Calculated properties

* amorphous HfO₂ surface bearing 6.7 OH groups per nm², reaction [C2H3O2]* + Hf(NO3)4 → NO3* + [C2H3O2]Hf(NO3)3* at a full inhibitor layer of acetic acid (bound by AcOH + OH* → C2H3O2* + H2O; 6.7 per nm²), less one molecule per cell,, 1.19 nm² supercell: ωB97M-V//r²SCAN+rVV10 (remark: not checked against measurements; from a constrained structure, not a true saddle; one patch of a glass that a learned potential made) transition-state energy relative to the separated reactants -0.12 eV, barrier height measured from the adsorbed state 1.58 eV
* Ru (101̄0), bare, reaction [C6H5N]H* + MoO2Cl2 → [C6H5N]MoOCl2(OH)* at a full inhibitor layer of aniline (bound by aniline → C6H6N* + ½ H2; 3.3 per nm²), 0.92 nm² supercell: r²SCAN+rVV10 (remark: an unconfirmed saddle; its electronic state is in doubt; r2SCAN+rVV10's magnetism here may be an artefact) H–O distance between the reacting atoms in the transition state 1.21 Å, Mo–N distance between the reacting atoms in the transition state 2.11 Å, N–H distance between the reacting atoms in the transition state 1.31 Å
* clean TiN (100) facet, reaction Ru(tmm)(CO)3 → Ru(tmm)(CO)2* + CO* (Ru(tmm)(CO)3 = tricarbonyl(trimethylenemethane)ruthenium) at a full inhibitor layer of butanoic acid (bound by nPrCOOH → C4H7O2* + ½ H2; 5.6 per nm²), surface cell area 1.78 nm², p = 10 Pa: transition-state theory on rev-vdW-DF2//r²SCAN+rVV10 (remark: not checked against measurements; from a constrained structure, not a true saddle; with estimated vibrations) log10 of the reaction probability per surface collision at 250 °C -51.9